| compound | symmetry | system | method | result |
|---|---|---|---|---|
| Hg4Zn4S7Se | P3m1 | -4.5% uniaxial strain along [0001] | PET-OMat-S (machine-learned potential) | V/N 24 Å³/atom |
| Ba₃ZrSn₂O₉ | P-3m1 | - | MACE-MPA-0 (machine-learned potential) | V/N 15 Å³/atom |
| Ru₂Co | C2/c | - | LDA | DOS near E_F (about ±0.2 eV) 1.039 states/eV per atom |
| CrOCl | - | 2D form | PBE | conduction band minimum below the vacuum level 4.9 eV |